Computed values

gaseous Au(PF3), name: (trifluorophosphine)gold; binary-encounter-Bethe (BEB) theory on Hartree-Fock orbitals with an ωB97M-V threshold (remark: not checked against measurements; Hartree-Fock's electronic state may differ from DFT's); total electron-impact ionization cross section at 8 eV 0.137 Å²; total electron-impact ionization cross section at 10 eV 0.534 Å²; total electron-impact ionization cross section at 12 eV 0.892 Å²; total electron-impact ionization cross section at 15 eV 1.73 Å²; total electron-impact ionization cross section at 20 eV 3.32 Å²; total electron-impact ionization cross section at 30 eV 6.28 Å²
gaseous InCpMe2, name: (cyclopentadienyl)dimethylindium; binary-encounter-Bethe (BEB) theory on Hartree-Fock orbitals with an ωB97M-V threshold (remark: not checked against measurements); total electron-impact ionization cross section at 8 eV 0.00335 Å²; total electron-impact ionization cross section at 10 eV 0.971 Å²; total electron-impact ionization cross section at 12 eV 2.13 Å²; total electron-impact ionization cross section at 15 eV 4.11 Å²; total electron-impact ionization cross section at 20 eV 8.62 Å²; total electron-impact ionization cross section at 30 eV 15.0 Å²
gaseous Zr(NEtMe)3, name: tris(ethylmethylamido)zirconium; binary-encounter-Bethe (BEB) theory on Hartree-Fock orbitals with an ωB97M-V threshold (remark: not checked against measurements; Hartree-Fock's electronic state may differ from DFT's); total electron-impact ionization cross section at 8 eV 1.01 Å²; total electron-impact ionization cross section at 10 eV 1.95 Å²; total electron-impact ionization cross section at 12 eV 3.25 Å²; total electron-impact ionization cross section at 15 eV 6.30 Å²; total electron-impact ionization cross section at 20 eV 13.6 Å²; total electron-impact ionization cross section at 30 eV 24.7 Å²
gaseous AlMe(dmae), name: (2-dimethylaminoethoxo)(methyl)aluminium; binary-encounter-Bethe (BEB) theory on Hartree-Fock orbitals with an ωB97M-V threshold (remark: not checked against measurements); total electron-impact ionization cross section at 8 eV 0.788 Å²; total electron-impact ionization cross section at 10 eV 1.38 Å²; total electron-impact ionization cross section at 12 eV 2.03 Å²; total electron-impact ionization cross section at 15 eV 3.58 Å²; total electron-impact ionization cross section at 20 eV 7.43 Å²; total electron-impact ionization cross section at 30 eV 13.5 Å²
gaseous GeMe, name: methylgermanium; binary-encounter-Bethe (BEB) theory on Hartree-Fock orbitals with an ωB97M-V threshold (remark: not checked against measurements); total electron-impact ionization cross section at 8 eV 0.289 Å²; total electron-impact ionization cross section at 10 eV 0.905 Å²; total electron-impact ionization cross section at 12 eV 1.71 Å²; total electron-impact ionization cross section at 15 eV 2.66 Å²; total electron-impact ionization cross section at 20 eV 4.39 Å²; total electron-impact ionization cross section at 30 eV 6.39 Å²
gaseous [Cu(iPr-amd)]2, name: (N,N'-diisopropylacetamidinato)copper dimer; binary-encounter-Bethe (BEB) theory on Hartree-Fock orbitals with an ωB97M-V threshold (remark: not checked against measurements; its ionization threshold is unsure; Hartree-Fock's electronic state may differ from DFT's); total electron-impact ionization cross section at 8 eV 0.304 Å²; total electron-impact ionization cross section at 10 eV 1.02 Å²; total electron-impact ionization cross section at 12 eV 2.07 Å²; total electron-impact ionization cross section at 15 eV 5.56 Å²; total electron-impact ionization cross section at 20 eV 15.8 Å²; total electron-impact ionization cross section at 30 eV 32.1 Å²
gaseous AlMe2(NH3), name: amminedimethylaluminium; binary-encounter-Bethe (BEB) theory on Hartree-Fock orbitals with an ωB97M-V threshold (remark: not checked against measurements); total electron-impact ionization cross section at 8 eV 0.988 Å²; total electron-impact ionization cross section at 10 eV 1.67 Å²; total electron-impact ionization cross section at 12 eV 2.47 Å²; total electron-impact ionization cross section at 15 eV 3.98 Å²; total electron-impact ionization cross section at 20 eV 6.79 Å²; total electron-impact ionization cross section at 30 eV 10.5 Å²
gaseous InMe(NMe2), name: (dimethylamido)(methyl)indium; binary-encounter-Bethe (BEB) theory on Hartree-Fock orbitals with an ωB97M-V threshold (remark: not checked against measurements); total electron-impact ionization cross section at 8 eV 0.135 Å²; total electron-impact ionization cross section at 10 eV 0.700 Å²; total electron-impact ionization cross section at 12 eV 1.49 Å²; total electron-impact ionization cross section at 15 eV 2.88 Å²; total electron-impact ionization cross section at 20 eV 6.09 Å²; total electron-impact ionization cross section at 30 eV 10.6 Å²
gaseous Ti(NMe2)2(OH), name: bis(dimethylamido)(hydroxo)titanium; binary-encounter-Bethe (BEB) theory on Hartree-Fock orbitals with an ωB97M-V threshold (remark: not checked against measurements; Hartree-Fock's electronic state may differ from DFT's); total electron-impact ionization cross section at 8 eV 0.277 Å²; total electron-impact ionization cross section at 10 eV 0.747 Å²; total electron-impact ionization cross section at 12 eV 1.49 Å²; total electron-impact ionization cross section at 15 eV 3.18 Å²; total electron-impact ionization cross section at 20 eV 7.39 Å²; total electron-impact ionization cross section at 30 eV 13.9 Å²
gaseous MoH(CO), name: carbonylhydridomolybdenum; binary-encounter-Bethe (BEB) theory on Hartree-Fock orbitals with an ωB97M-V threshold (remark: not checked against measurements; Hartree-Fock's electronic state may differ from DFT's); total electron-impact ionization cross section at 8 eV 0.0253 Å²; total electron-impact ionization cross section at 10 eV 0.346 Å²; total electron-impact ionization cross section at 12 eV 1.25 Å²; total electron-impact ionization cross section at 15 eV 2.56 Å²; total electron-impact ionization cross section at 20 eV 4.26 Å²; total electron-impact ionization cross section at 30 eV 6.59 Å²
gaseous W(CO)3(PH3), name: tricarbonyl(phosphine)tungsten; binary-encounter-Bethe (BEB) theory on Hartree-Fock orbitals with an ωB97M-V threshold (remark: not checked against measurements; Hartree-Fock's electronic state may differ from DFT's); total electron-impact ionization cross section at 8 eV 0.126 Å²; total electron-impact ionization cross section at 10 eV 1.33 Å²; total electron-impact ionization cross section at 12 eV 2.48 Å²; total electron-impact ionization cross section at 15 eV 4.05 Å²; total electron-impact ionization cross section at 20 eV 7.45 Å²; total electron-impact ionization cross section at 30 eV 13.0 Å²
gaseous Hguan, name: N,N'-diisopropyl-N'',N''-dimethylguanidine; binary-encounter-Bethe (BEB) theory on Hartree-Fock orbitals with an ωB97M-V threshold (remark: not checked against measurements); total electron-impact ionization cross section at 8 eV 0.00713 Å²; total electron-impact ionization cross section at 10 eV 0.379 Å²; total electron-impact ionization cross section at 12 eV 1.07 Å²; total electron-impact ionization cross section at 15 eV 3.00 Å²; total electron-impact ionization cross section at 20 eV 8.95 Å²; total electron-impact ionization cross section at 30 eV 18.4 Å²
gaseous HfMe(NMe2)2, name: bis(dimethylamido)(methyl)hafnium; binary-encounter-Bethe (BEB) theory on Hartree-Fock orbitals with an ωB97M-V threshold (remark: not checked against measurements; Hartree-Fock's electronic state may differ from DFT's); total electron-impact ionization cross section at 8 eV 0.678 Å²; total electron-impact ionization cross section at 10 eV 1.37 Å²; total electron-impact ionization cross section at 12 eV 2.54 Å²; total electron-impact ionization cross section at 15 eV 4.72 Å²; total electron-impact ionization cross section at 20 eV 9.64 Å²; total electron-impact ionization cross section at 30 eV 16.7 Å²
gaseous Pt(MeCp)Me2, name: dimethyl(methylcyclopentadienyl)platinum; binary-encounter-Bethe (BEB) theory on Hartree-Fock orbitals with an ωB97M-V threshold (remark: not checked against measurements; Hartree-Fock's electronic state may differ from DFT's); total electron-impact ionization cross section at 8 eV 0.134 Å²; total electron-impact ionization cross section at 10 eV 0.642 Å²; total electron-impact ionization cross section at 12 eV 1.69 Å²; total electron-impact ionization cross section at 15 eV 3.90 Å²; total electron-impact ionization cross section at 20 eV 9.20 Å²; total electron-impact ionization cross section at 30 eV 17.0 Å²
gaseous Nb(OH)2, name: dihydroxoniobium; binary-encounter-Bethe (BEB) theory on Hartree-Fock orbitals with an ωB97M-V threshold (remark: not checked against measurements; Hartree-Fock's electronic state may differ from DFT's); total electron-impact ionization cross section at 8 eV 0.200 Å²; total electron-impact ionization cross section at 10 eV 0.676 Å²; total electron-impact ionization cross section at 12 eV 1.25 Å²; total electron-impact ionization cross section at 15 eV 2.25 Å²; total electron-impact ionization cross section at 20 eV 4.01 Å²; total electron-impact ionization cross section at 30 eV 6.38 Å²
gaseous YO, name: yttrium monoxide; binary-encounter-Bethe (BEB) theory on Hartree-Fock orbitals with an ωB97M-V threshold (remark: not checked against measurements; Hartree-Fock's electronic state may differ from DFT's); total electron-impact ionization cross section at 8 eV 0.945 Å²; total electron-impact ionization cross section at 10 eV 1.72 Å²; total electron-impact ionization cross section at 12 eV 2.51 Å²; total electron-impact ionization cross section at 15 eV 3.73 Å²; total electron-impact ionization cross section at 20 eV 5.07 Å²; total electron-impact ionization cross section at 30 eV 6.32 Å²
gaseous BCl(NH3), name: amminechloroboron; binary-encounter-Bethe (BEB) theory on Hartree-Fock orbitals with an ωB97M-V threshold (remark: not checked against measurements); total electron-impact ionization cross section at 8 eV 0.237 Å²; total electron-impact ionization cross section at 10 eV 0.900 Å²; total electron-impact ionization cross section at 12 eV 1.46 Å²; total electron-impact ionization cross section at 15 eV 2.61 Å²; total electron-impact ionization cross section at 20 eV 4.38 Å²; total electron-impact ionization cross section at 30 eV 6.86 Å²
gaseous SiMe2(OMe), name: methoxodimethylsilicon; binary-encounter-Bethe (BEB) theory on Hartree-Fock orbitals with an ωB97M-V threshold (remark: not checked against measurements); total electron-impact ionization cross section at 8 eV 0.174 Å²; total electron-impact ionization cross section at 10 eV 0.544 Å²; total electron-impact ionization cross section at 12 eV 0.885 Å²; total electron-impact ionization cross section at 15 eV 1.84 Å²; total electron-impact ionization cross section at 20 eV 4.69 Å²; total electron-impact ionization cross section at 30 eV 8.98 Å²
gaseous CuCp(thf), name: (cyclopentadienyl)(tetrahydrofuran)copper; binary-encounter-Bethe (BEB) theory on Hartree-Fock orbitals with an ωB97M-V threshold (remark: not checked against measurements; Hartree-Fock's electronic state may differ from DFT's); total electron-impact ionization cross section at 8 eV 0.545 Å²; total electron-impact ionization cross section at 10 eV 1.56 Å²; total electron-impact ionization cross section at 12 eV 2.44 Å²; total electron-impact ionization cross section at 15 eV 4.29 Å²; total electron-impact ionization cross section at 20 eV 8.63 Å²; total electron-impact ionization cross section at 30 eV 15.9 Å²
gaseous OsMe, name: methylosmium; binary-encounter-Bethe (BEB) theory on Hartree-Fock orbitals with an ωB97M-V threshold (remark: not checked against measurements; Hartree-Fock's electronic state may differ from DFT's); total electron-impact ionization cross section at 8 eV 0.0312 Å²; total electron-impact ionization cross section at 10 eV 0.570 Å²; total electron-impact ionization cross section at 12 eV 1.27 Å²; total electron-impact ionization cross section at 15 eV 2.61 Å²; total electron-impact ionization cross section at 20 eV 4.80 Å²; total electron-impact ionization cross section at 30 eV 7.44 Å²
gaseous ZrCl(OH)2, name: chlorodihydroxozirconium; binary-encounter-Bethe (BEB) theory on Hartree-Fock orbitals with an ωB97M-V threshold (remark: not checked against measurements; Hartree-Fock's electronic state may differ from DFT's); total electron-impact ionization cross section at 8 eV 0.148 Å²; total electron-impact ionization cross section at 10 eV 0.464 Å²; total electron-impact ionization cross section at 12 eV 0.730 Å²; total electron-impact ionization cross section at 15 eV 1.93 Å²; total electron-impact ionization cross section at 20 eV 4.34 Å²; total electron-impact ionization cross section at 30 eV 7.58 Å²
gaseous Al(NEt2), name: (diethylamido)aluminium; binary-encounter-Bethe (BEB) theory on Hartree-Fock orbitals with an ωB97M-V threshold (remark: not checked against measurements); total electron-impact ionization cross section at 8 eV 0.0377 Å²; total electron-impact ionization cross section at 10 eV 0.913 Å²; total electron-impact ionization cross section at 12 eV 1.89 Å²; total electron-impact ionization cross section at 15 eV 3.50 Å²; total electron-impact ionization cross section at 20 eV 6.99 Å²; total electron-impact ionization cross section at 30 eV 11.9 Å²
gaseous In(NH3), name: ammineindium; binary-encounter-Bethe (BEB) theory on Hartree-Fock orbitals with an ωB97M-V threshold (remark: not checked against measurements); total electron-impact ionization cross section at 8 eV 2.05 Å²; total electron-impact ionization cross section at 10 eV 3.12 Å²; total electron-impact ionization cross section at 12 eV 4.11 Å²; total electron-impact ionization cross section at 15 eV 5.21 Å²; total electron-impact ionization cross section at 20 eV 6.50 Å²; total electron-impact ionization cross section at 30 eV 7.99 Å²
gaseous Mg(OMe), name: methoxomagnesium; binary-encounter-Bethe (BEB) theory on Hartree-Fock orbitals with an ωB97M-V threshold (remark: not checked against measurements); total electron-impact ionization cross section at 8 eV 0.199 Å²; total electron-impact ionization cross section at 10 eV 0.783 Å²; total electron-impact ionization cross section at 12 eV 1.48 Å²; total electron-impact ionization cross section at 15 eV 2.47 Å²; total electron-impact ionization cross section at 20 eV 4.10 Å²; total electron-impact ionization cross section at 30 eV 6.12 Å²